We ran DFT-r2SCAN on a Ga atom (bonded to 4 O; 3.54 Å from the defect) at an O vacancy holding two H (charge 0; as two H on metals; the missing O was bonded to 2 Ga and 1 Zn; nearest metals Ga at 1.8 Å, Ga at 2.4 Å, Zn at 2.6 Å, Ga at 3.0 Å and Ga at 3.6 Å) in amorphous In-Ga-Zn oxide (In:Ga:Zn = 1:4:1) (remark: not checked against measurements; a learned potential made the glass; includes a lasting rearrangement of the glass; with the core hole its sign may differ) and found that its initial-state Ga 1s binding-energy shift (relative to its element's mean in the defect-free film) is 0.11 eV and its initial-state Ga 1s binding-energy shift (relative to the same atom without the defect) is 0.24 eV.
We ran DFT-r2SCAN on a Ga atom (bonded to 4 O; 3.67 Å from the defect) at an O vacancy holding one H (charge -1; as H on metal; the missing O was bonded to 1 In, 1 Ga and 1 Zn; nearest metals Ga at 1.6 Å, Zn at 1.7 Å, In at 2.5 Å, Zn at 3.2 Å and Ga at 3.2 Å) in amorphous In-Ga-Zn oxide (In:Ga:Zn = 1:2:1) (remark: not checked against measurements; a learned potential made the glass; metals trap two of the electrons, and in HSE06 such forms are almost never as stable as charge +1; without the cell's charged background, about 0.2 eV higher per unit of positive charge; with the core hole its sign may differ) and found that its initial-state Ga 1s binding-energy shift (relative to its element's mean in the defect-free film) is -0.14 eV and its initial-state Ga 1s binding-energy shift (relative to the same atom without the defect) is -0.12 eV.
When a Ga atom (neighbours O at 1.83, 1.86, 1.87 and 1.89 Å; nearest metal Ga at 3.07 Å; 1.77 Å from the defect) at an O vacancy (charge +2; the missing O was bonded to 3 In and 1 Ga; nearest metals Ga at 1.8 Å, In at 2.1 Å, In at 2.1 Å, In at 2.6 Å and Ga at 3.8 Å) in amorphous In-Ga mixed oxide with a molar In-to-Ga ratio of 2:1 is calculated with DFT-r2SCAN (remark: not checked against measurements; a learned potential made the glass; includes a lasting rearrangement of the glass; without the cell's charged background, about 0.2 eV higher per unit of positive charge; with the core hole its sign may differ), the initial-state Ga 1s binding-energy shift (relative to its element's mean in the defect-free film) is 0.02 eV and the initial-state Ga 1s binding-energy shift (relative to the same atom without the defect) is -0.38 eV.
We ran DFT-r2SCAN on a Ga atom (bonded to 5 O; 2.95 Å from the defect) at an O vacancy with one H 3.4 Å away (charge +1; as H on metal; the missing O was bonded to 1 In and 3 Ga; the metals nearest to the vacant site are Ga at 1.8 Å, Ga at 2.0 Å, Ga at 2.2 Å, In at 2.7 Å and Ga at 3.3 Å) in amorphous In-Ga oxide (In:Ga = 1:2) (remark: not checked against measurements; a learned potential made the glass; without the cell's charged background, about 0.2 eV higher per unit of positive charge; with the core hole its sign may differ) and found that its initial-state Ga 1s binding-energy shift (relative to its element's mean in the defect-free film) is 0.14 eV and its initial-state Ga 1s binding-energy shift (relative to the same atom without the defect) is 0.04 eV.